With HISS, we obtain for an N vacancy near the interface of pseudomorphic Al0.25Ga0.75N on GaN(0001) (depth 1.6 Å in GaN, interface 1 = Ga-polar (0001) GaN meeting Al0.25Ga0.75N, 4 Ga nearest neighbours) (remark: one site in one model; shallow levels aren't counted) a stable charge state at the VBM of GaN of 3 e and a stable charge state at the CBM of GaN of -1 e.
Calculations on H_i near the Si3N4/GaN interfaces (polar faces of GaN) (5.4 Å into the GaN from interface 2, the N face, (000-1), of GaN against Si3N4, bonded to 1 Ga + 1 N at charge +1, bonded to 3 Ga at charge -1) with TASK (remark: one site in one model; shallow levels aren't counted) yield a stable charge state at the VBM of GaN of 1 e and a stable charge state at the CBM of GaN of -1 e.
Calculations on an N dangling bond (backed by three Ga) with added H near the interface of Al2SiO5 on GaN(0001) (in the GaN, 1.2 Å away from interface 2 with Al2SiO5, nitrogen face (000-1)) with TASK (remark: one site in one model; shallow levels aren't counted; a lower structure may be missing) yield a stable charge state at the VBM of GaN of 1 e and a stable charge state at the CBM of GaN of 0.00 e.
With DFT-r2SCAN, we obtain for a Ga vacancy near the interface of Al2O3 on GaN(0001) (4.2 Å into the GaN from interface 2, the N face, (000-1), of GaN against Al2O3, at a site bonded to 4 N) (remark: one site in one model; shallow levels aren't counted; the defect moves or rebonds away from this site; includes a wider rearrangement of the stack) a stable charge state at the VBM of GaN of 3 e and a stable charge state at the CBM of GaN of -3 e.
With TASK, we obtain for an N vacancy with added F near the interface of SiO2 on the polar faces of GaN (1.3 Å into the GaN from interface 1, the Ga face, (0001), of GaN against SiO2) (remark: one site in one model; shallow levels aren't counted; its depth differs with its charge) a stable charge state at the VBM of GaN of 2 e and a stable charge state at the CBM of GaN of 0.00 e.